compound, space group, system, functional, remark, mean electron mass [electron masses]
C₂HgN₂Se₂, C2/m, pressurized to 2 GPa, GLLB-SC, -, 0.76
ordered CsLaTe₀.₅Se₁.₅, P3m1, +3% (112̄0) biaxial strain, PBEsol, doubtful, 0.58
BrPdSe, C2/m, in the unit cell of PdSBr, r2SCAN+rVV10, -, 0.40
wurtzite-derived N₃PZn₂, -, under uniaxial strain of +1.2% in the [100] direction, r²SCAN, -, 0.33
AlMg₂NaSe₄, I4̄2m, -, EV93, -, 0.25
Ge₄Si₃, C2/m, pressurized to 1 GPa, GFN1-xTB (tight binding), doubtful, 0.33
NbO₇ScY₂, Cmcm, -, r²SCAN, doubtful, 1.71
double perovskite Ba₂MgMoO₆, -, -, PBEsol, -, 1.03
C₄H₉N₇, P2₁/m, -, EV93, doubtful, 2.49
ferroelectric orthorhombic HfO₂, -, "-2.25% strain along the [001] axis, no transverse cell relaxation", PBEsol, -, 1.65
C₁₀H₁₀Cl₆IN₂P, C2/m, -, rVV10, -, 0.95
C₄H₆N₄O₃Se₂, P1̄, -0.8% (100) biaxial strain, rVV10, -, 2.71
BaGeLi₂S₄, P4̄2c, -, LDA, -, 0.34
GeO₅Sc₂, C2/c, under uniaxial strain of +2% in the [010] direction, HSE06, -, 0.65
ZnN6, C2, +1.6% biaxial strain in the (010) plane, r²SCAN, doubtful, 1.31
O₇P₄Se, P1̄, pressurized to 8 GPa, TASK, -, 0.73
OSiY, R3̄m, -, MS1, -, 0.81
ordered Mg₀.₂₅Cd₀.₇₅Te, P4̄m2, in the unit cell of MgZn₃Te₄, PBEsol, -, 0.11
Bi₃H₄MnNS₆, R3, -, r²SCAN, -, 0.41
As₅S₃SbSe₆, Cm, under uniaxial strain of +1.5% in the [100] direction, r2SCAN+D3(BJ), -, 0.18
ordered Ba₃As₁.₅P₀.₅, Cm, -, HSE06, -, 0.37
Cd2Zn3Se5, I-4m2, +1.2% biaxial strain in the (001) plane, HSE06, -, 0.12
C₈H₂₆Al₂N₄, P1̄, -, r2SCAN+rVV10, -, 1.11
ZrS2, -, "sheet, on the lattice of SnS2", r²SCAN, -, 0.51